conversion of adsorbed CH3CH and adsorbed oxygen into adsorbed CH2CH and adsorbed OH on Ru(10-11) by harmonic transition-state theory on r²SCAN+rVV10//rev-vdW-DF2 (remark: the same calculation in rev-vdW-DF2 missed its lab check on barriers) -> log10 of the forward rate constant in s⁻¹ (200 °C, per site at unit coverages) 0.3, log10 of the forward rate constant in s⁻¹ (300 °C, per site at unit coverages) 2.4, log10 of the forward rate constant in s⁻¹ (400 °C, per site at unit coverages) 3.9, log10 of the backward rate constant in s⁻¹ (300 °C, per site at unit coverages) 4.9
underdense amorphous InGaZnO4 of density 5.53 g/cm³, H atom (neighbours In at 1.81 Å (which has 5 O), In at 2.04 Å (5 O); nearest O at 2.44 and 2.50 Å) at interstitial H (charge -1; as H on metal; nearest metals In at 1.8 Å, In at 2.0 Å, In at 3.3 Å, Zn at 3.4 Å and Ga at 3.4 Å) by HSE06 on r²SCAN geometries (remark: such values missed their lab check, which had only other elements; a learned potential made the glass; usually not the lowest form at this charge) -> quadrupole coupling C_Q of ²H 0.050 MHz, field-gradient asymmetry η 0.45
reaction N(CH3)2* + N2H4* → HN(CH3)2* + NH2NH* on the N/Ti-terminated TiN(100) surface by optB88-vdW//rev-vdW-DF2 (remark: the same calculation in rev-vdW-DF2 missed its lab check; a lower minimum lies just before the saddle; the top lies below the separated reactants or products) -> activation barrier from the separately adsorbed reactants -0.38 eV
Pca2_1 HfO2 (001) slab in vacuum (3 cation layers), polar axis c, with 1 × (OH⁻ added on the positive face and H⁺ added on the negative face) per 26 Å² cell by one-shot HSE06 on r²SCAN+rVV10 orbitals and geometries (remark: not checked against measurements; sensitive to the arrangement of H; the k-mesh can miss a band edge) -> electron affinity (from the bulk band edge, polarization's positive face) 1.47 eV, electron affinity (from the bulk band edge, polarization's negative face) 1.71 eV